fluorine-containing Σ = 7 (321)[-111] symmetrical tilt boundary in body-centred cubic Mo, 1.08 solutes per nm² of boundary
functional: RPBE
remark: the same calculation in r2SCAN missed its lab check
segregation energy from its most stable site in bulk Mo (negative if bound) (most stable site): -2.40 eV